| Crystal | Symmetry | Case | Method | Remark | Result |
|---|---|---|---|---|---|
| gas-phase electron-impact dissociative ionization e + HfF3Cl → HfF3⁺ + Cl + 2e | - | - | B2GP-PLYP-D3(BJ)//ωB97X-D3(BJ) | not checked against measurements | thermochemical onset at 0 K 13.35 eV |
| amorphous In2O3 containing one interstitial O2 molecule | - | charge -2, as a peroxide ion, with O bonded to In at 2.19 Å, In at 2.36 Å, and O bonded to In at 2.19 Å, In at 2.26 Å, In at 2.55 Å | DFT-r2SCAN | a learned potential made the glass; in a larger cell the conduction band may take its electrons | oxygen–oxygen bond length 1.465 Å; highest harmonic vibrational frequency of the defect atoms (host fixed) 904 cm⁻¹; mean Bader charge on those oxygen atoms -0.71 e |
| the reaction Ni(acac)2(g) + 2 SiH3Cl(g) → NiSi2(s) + 2 CH3C(O)CHCCH2(g) + H2(g) + 2 HCl(g) + 2 H2O(g) | - | acac: acetylacetonate | rev-vdW-DF2 | this method missed its lab check, putting depositions too far uphill | electronic energy change of the reaction, ΔE 3.47 eV; Gibbs free energy of reaction at 200 °C and 1 bar partial pressure of each gas 0.32 eV; Gibbs free energy of reaction at 300 °C and 1 bar partial pressure of each gas -0.30 eV; Gibbs free energy of reaction at 400 °C and 1 bar partial pressure of each gas -0.91 eV |
| dissociative electron attachment to gas-phase HfF4(NH3) yielding F⁻ and HfF3(NH3) | - | - | PBE0-D3(BJ)//ωB97X-D3(BJ) | not checked against measurements | thermochemical onset at 0 K 3.64 eV |
| methylated amorphous SiO2 with 2.8 Si-CH3/nm² and 1.4 OH/nm² (model of SiOCH) | - | inhibitor layer of ethanol (bound by EtOH → C2H5O* + H*, opening a bond of the surface), 1.45 nm² cell | rev-vdW-DF2//r2SCAN+rVV10 | r2SCAN+rVV10 missed its lab check on layers' densities and losses; one patch of a glass that a learned potential made; sensitive to the site; the slab may have a lower form; this layer may not form | reaction energy per additional molecule on increasing the coverage from 0 to 0.7 nm⁻² -1.25 eV; reaction energy per additional molecule on increasing the coverage from 0.7 to 1.4 nm⁻² -0.94 eV; reaction energy per additional molecule on increasing the coverage from 1.4 to 2.1 nm⁻² -0.52 eV; reaction energy per additional molecule on increasing the coverage from 2.1 to 2.8 nm⁻² -0.43 eV; reaction energy per additional molecule on increasing the coverage from 2.8 to 3.4 nm⁻² -0.74 eV; reaction energy per additional molecule on increasing the coverage from 3.4 to 4.1 nm⁻² -0.44 eV |
| amorphous In-Ga-Zn oxide (In:Ga:Zn = 1:1:4) | - | O atom (bonded to 1 In and 3 Zn at 2.00 to 2.19 Å), defect-free, quenched sample 2 | r2SCAN with semicore states | such values missed their lab check; a learned potential made the glass | oxygen-17 quadrupolar coupling C_Q 2.13 MHz |
| sinoite (disilicon dinitride oxide) | - | V_N-Al_Si, charge 0 | DFT-r2SCAN | such values missed their lab check | O 1s XPS binding energy shift from the pristine host (initial-state approximation, one atom 2.0 Å away from the defect center) -0.53 eV; ΔEB(N 1s) relative to the perfect crystal (initial state, mean of 2 atoms 2.2 Å from the defect centre) -0.49 eV; Si 2p XPS binding energy shift from the pristine host (initial-state approximation, one atom 2.2 Å away from the defect center) 0.46 eV; Si 2p XPS binding energy shift from the pristine host (initial-state approximation, one atom 2.4 Å away from the defect center) 0.52 eV; N 1s XPS binding energy shift from the pristine host (initial-state approximation, one atom 2.8 Å away from the defect center) 0.24 eV; ΔEB(Si 2p) relative to the perfect crystal (initial state, mean of 2 atoms 3.0 Å from the defect centre) -0.21 eV |
| Pt substituting for one W atom at a depth of 3.1 Å in Si-terminated tetragonal WSi2(112) | - | - | RPBE on rescaled rev-vdW-DF2 geometries | the same calculation in rev-vdW-DF2 missed its lab check on pure metals | Pt-for-W substitution energy vs. solid platinum and tungsten 0.50 eV; segregation energy relative to the equivalent site 5.1 Å below the surface (negative if this site is favored) -0.46 eV |
| gaseous Si(SiMe3)Cl2 | - | name: dichloro(trimethylsilyl)silicon | ωB97M-V without VV10//ωB97X-D3(BJ) | - | dipole moment 3.01 D |
| gas-phase reaction Sn(iPr)(NMe2)3 + HF → SnF(NMe2)3 + C3H8 | - | - | transition-state theory on PBE0-D3(BJ) | not checked against measurements; the barrier from the reactants' complex may be much higher | base-10 logarithm of the per-molecule reaction rate in s⁻¹ at 200 °C and p(co-reactant) = 100 Pa -6.9; base-10 logarithm of the per-molecule reaction rate in s⁻¹ at 300 °C and p(co-reactant) = 100 Pa -5.2; base-10 logarithm of the per-molecule reaction rate in s⁻¹ at 400 °C and p(co-reactant) = 100 Pa -4.0 |
| a-WO3 with 4.1 OH/nm² (W native oxide model) | - | reaction O-H* + Hf(MeCp)2Me2 → O-Hf(MeCp)2Me* + CH4 (Hf(MeCp)2Me2 = dimethylbis(methylcyclopentadienyl)hafnium), 1.46 nm² cell | r2SCAN+rVV10 | one patch of a glass that a learned potential made | length of the new Hf-O bond in the product 2.08 Å |
| O2-substituted 1T-PtSe2 single layer, O2 on the Se sublattice, free-standing | - | - | rev-vdW-DF2 | depends on the cell's size; not checked against measurements | E^f[D^0] with O2 gas and solid Se as reservoirs -0.57 eV |
| CH3N(CH3)CH2C(CH2)O* → CH3N(CH2)CH2C(CH2)O* + H* on Cu(111) | - | - | rev-vdW-DF2 | - | C–H distance in the transition state, breaking bond 1.95 Å; ν_imag of the transition state (magnitude, slab frozen) 353 cm⁻¹; Bader charge on the adsorbate in the transition state (net) -0.35 e; zero-point energy correction to the forward activation energy -0.21 eV |
| wurtzite gallium nitride | - | N_Ga defect, charge +1, spin 1/2, about C3v symmetry, nucleus: Ga with 4 N at 1.91 to 2.04 Å, 2.91 Å from the atom with the most spin, mean of 3 alike | DD-PBE0 on HSE06 geometries | the isotropic part lacks core polarization | A_iso(⁶⁹Ga) 64.5 MHz; ⁶⁹Ga anisotropic hyperfine parameter b (A∥ = a + 2b) 8.53 MHz |
| gaseous RhCp(CO) | - | name: carbonyl(cyclopentadienyl)rhodium | ωB97M-V//ωB97X-D3(BJ) | a ground state's spin is unsure | cation relaxation energy (E_relaxed − E_neutral geometry) -0.27 eV; anion relaxation energy (E_relaxed − E_neutral geometry) -0.32 eV |
| amorphous In-Ga oxide (In:Ga = 3:1) | - | H atom (neighbours In at 1.82 Å (which has 5 O), In at 1.91 Å (6 O); nearest O at 2.29 and 2.37 Å) at interstitial H (charge -1; as H on metal; nearest metals In at 1.8 Å, In at 1.9 Å, Ga at 2.8 Å, Ga at 3.0 Å and Ga at 3.7 Å) | LAK on r2SCAN geometries | such values missed their lab check, which had only other elements; a learned potential made the glass; usually not the lowest form at this charge | C_Q(²H) 0.061 MHz; asymmetry ηQ of the quadrupole coupling tensor 0.39 |
| porous low-k organosilicate glass (SiCOH) with two methyl groups per three Si atoms (simulated as Si27C18O45H54) | - | one CH4 molecule, at one cell's bottleneck, centred 2.79 Å from the nearest atom of the undisturbed glass, closest contact H to H 2.40 Å | PBE0-D3(BJ) on r2SCAN+rVV10 geometries | not checked against measurements; the glass is a bond-switching model; what the saddle joins is unconfirmed; one of the path's saddles is unconfirmed, so the barrier may be too low; a lower path may be missing; the top is approximate, as no saddle converged | energy barrier for permeation from the gas phase to the highest saddle point on the most favourable path through the glass -0.15 eV; diffusion barrier (highest point on the lowest-barrier path through the glass, relative to the lowest-energy site) 0.14 eV |
| clean Ru(0001) vs. amorphous SiO2 with 4.1 OH/nm² | - | initial uptake of (ethylcyclopentadienyl)(pyrrolyl)ruthenium after the inhibitor acetic acid (100 Pa; a full layer wherever it stays), precursor at 10 Pa | transition-state theory on r2SCAN+rVV10 (no better than guessing on published processes) | this method missed its lab check on sticking probabilities; first steps on ideal surfaces, not a film's selectivity; one patch of a glass that a learned potential made; the slab has a lower form; this approach missed its lab check on selectivity; uptake on Ru(0001) is rough; uptake on SiO2 is rough | log10 of the Ru(0001)/SiO2 uptake rate ratio at 150 °C -47.4; log10 of the Ru(0001)/SiO2 uptake rate ratio at 250 °C -38.2 |
| gas-phase dissociation AlMe2(NEtMe)⁻ → AlMe2⁻ + NEtMe | - | - | ωB97M-V//ωB97X-D3(BJ) | not checked against measurements; the ion is at best metastable | dissociation energy (T = 0 K) 2.88 eV |
| amorphous In-Zn mixed oxide with a molar In-to-Zn ratio of 1:3 | - | O atom (bonded to 1 In and 3 Zn; 3.94 Å from the defect) at interstitial H (charge +1; as a hydroxyl; nearest metals Zn at 2.3 Å, Zn at 2.4 Å, Zn at 2.4 Å, Zn at 2.6 Å and Zn at 2.6 Å) | HSE06 on r2SCAN geometries | such values missed their lab check; a learned potential made the glass | oxygen-17 quadrupolar coupling C_Q -2.87 MHz |
| gas-phase electron-impact dissociative ionization e + PtOBr2 → PtBr2⁺ + O + 2e | - | - | r2SCAN-D4//ωB97X-D3(BJ) | not checked against measurements; a ground state's spin is unsure | thermochemical onset at 0 K 13.01 eV |
| amorphous oxide with a metal composition of In:Ga:Zn = 2:1:2 | - | 28 In atoms, defect-free, quenched sample 4 | HSE06 on r2SCAN geometries | such values missed their lab check, which had only other elements; a learned potential made the glass | average magnitude of the ¹¹⁵In quadrupole coupling constant C_Q over all In atoms 201 MHz; mean absolute value of C_Q (e²qQ/h) for ¹¹⁵In in the 14 InO5 polyhedra 213 MHz; mean absolute value of C_Q (e²qQ/h) for ¹¹⁵In in the 13 InO6 polyhedra 190 MHz |
| dissociation of cyclo[CH2CH2CH2CHCHCH]* into chd* and H* on the W(110) surface | - | chd: 1,3-cyclohexadiene | harmonic transition-state theory on RPBE//rev-vdW-DF2 | - | log10 kf(200 °C) in s⁻¹ 9.6; log10 kf(300 °C) in s⁻¹ 10.2; log10 kf(400 °C) in s⁻¹ 10.6; log10 kb (s⁻¹ per site, unit coverages) at 300 °C 5.9 |
| amorphous AlOF | - | ligand transfer F* + TiCl4 → Cl* + TiFCl3, which hands Cl to a top Al atom (originally bonded to 4 F and 2 O), 1.39 nm² cell | RPBE//r2SCAN+rVV10 | r2SCAN+rVV10 missed its lab check on barriers; a higher saddle may lie on the way; a lower path may exist; one site of one small amorphous model; the barrier may be largely the molecule's release from another site; the product has a lower form; the starting site has a lower form | effective barrier including desorption, defined as the largest rise from any state to a later state 2.02 eV |
| isolated slab with 5 metal-atom layers built from bulk non-polar Pbcn Hf0.5Zr0.5O2 in the (011) orientation | - | indexed on a 4.9 × 5.7 × 5.2 Å cell, Hf and Zr in alternate planes, bare | r2SCAN+rVV10 | not checked against measurements; only metastable; rough | triplet–singlet energy difference (positive when the singlet is lower) 4.7 eV |
| gas-phase ligand exchange between WCl6 and AlI3 to form WCl5I and AlClI2 | - | - | transition-state theory with Eckart tunneling on ωB97M-V//ωB97X-D3(BJ) | not checked against measurements | log10(k∞/cm³ molecule⁻¹ s⁻¹) at 100 °C -17.2; log10(k∞/cm³ molecule⁻¹ s⁻¹) at 200 °C -16.8; log10(k∞/cm³ molecule⁻¹ s⁻¹) at 300 °C -16.5; log10(k∞/cm³ molecule⁻¹ s⁻¹) at 400 °C -16.3 |
| the gas-phase silylation IrCp(CO)2 + SiH4 → Ir(SiH3)(CO)2 + CpH | - | - | transition-state theory with Eckart tunneling on PBE0-D3(BJ)//ωB97X-D3(BJ) | not checked against measurements; a lower saddle may exist | log10(k∞/cm³ molecule⁻¹ s⁻¹) at 100 °C -29.0; log10(k∞/cm³ molecule⁻¹ s⁻¹) at 200 °C -25.8; log10(k∞/cm³ molecule⁻¹ s⁻¹) at 300 °C -23.6; log10(k∞/cm³ molecule⁻¹ s⁻¹) at 400 °C -22.0 |
| (133) twin boundary in C54-structured TiSi2 | - | with a the shortest axis and c the longest | DFT-r2SCAN | not checked against measurements | separation energy 3.48 J/m2 |
| unimolecular decomposition of CF3Br(g) to CF2Br(g) and F(g) | - | - | B2GP-PLYP-D3(BJ)//ωB97X-D3(BJ) | not checked against measurements | 0 K bond dissociation energy 5.08 eV |
| ZnInGaO4 | R3m | Ir on In's site | DD-RSH-CAM | - | full width at half maximum of the emission band at 300 K for electron capture at charge +2 0.65 eV |
| gas-phase reaction cyclo[C(CH3)(SiI3)CHCHCHCH] → cyclo[C(CH3)(SiI2)CHCHCHCH] + I | - | - | rev-vdW-DF2//PBE0-D3(BJ) | not checked against measurements | enthalpy of reaction at 298 K 269.2 kJ/mol |
| Cl–Si(100)(2×1) with one Si–Cl bond per dimer atom | - | S atom (in O2S; bonded to 2 O, and to Si of the surface) of reacted SO2 (inserted into a surface Si-Si bond), coverage 0.85 per nm² | PBEsol ΔSCF on r2SCAN+rVV10 geometries | its lab check passed, but had no case like this; other products may be lower; less sure, as electrons probably drifted into a level that the hole pulls down | S 2p3/2 BE (vs. E_vac of the adsorbate-free surface, one-point calibration to experiment) 170.72 eV |